Calculated properties

Calculations on orthorhombic ScWOs in Imma, No. 74 with r²SCAN yield a bulk modulus of 222 GPa.
With r²SCAN, we obtain for orthorhombic Mg3Cr2F12 in P2_12_12, No. 18 a bulk modulus of 81 GPa.
With r2SCAN+rVV10, we obtain for hexagonal CsC8 in P6_222, No. 180 a bulk modulus of 108 GPa.
With GGA-PBEsol, we obtain for monoclinic Os2Si2TeSe in P2_1, No. 4 a bulk modulus of 163 GPa.
Calculations on trigonal PbMgTeO6 in P-31c, No. 163 with r²SCAN yield a bulk modulus of 150 GPa.
With r²SCAN, we obtain for trigonal CdAs2O6 in P-31m, No. 162 a bulk modulus of 152 GPa.
With r²SCAN, we obtain for Ti4RuSe8 in P-3m1 a bulk modulus of 70 GPa.
With r2SCAN+rVV10, we obtain for half-Heusler TaRuSb a bulk modulus of 197 GPa.
Calculations on tetragonal Pr2TeSe2 in I-42d, No. 122 with r2SCAN+rVV10 yield a bulk modulus of 60 GPa.
Calculations on hexagonal V4GaSiC2 in P-6m2, No. 187 with r²SCAN yield a bulk modulus of 203 GPa.
With r²SCAN, we obtain for triclinic Mo5ReAsTe7 in P1, No. 1 a bulk modulus of 36 GPa.
With r²SCAN, we obtain for monoclinic YBiMgSiO6 in Pc, No. 7 a bulk modulus of 179 GPa.
With r²SCAN, we obtain for karrooite (MgTi2O5) in Cmcm a bulk modulus of 178 GPa. As measured, it has a bulk modulus of 165 GPa (karrooite, pseudobrookite type, ordered cations, isothermal, K' fixed at 4, high-pressure X-ray diffraction).
Calculations on Ag7Hg(AsO4)(SO4)Te2 in P21 with r²SCAN yield a bulk modulus of 47 GPa.
With r²SCAN, we obtain for monoclinic Na2AgZn2TaO6 in C2/m, No. 12 a bulk modulus of 121 GPa.
With r²SCAN, we obtain for CaMgHf2O6 in R-3 a bulk modulus of 150 GPa.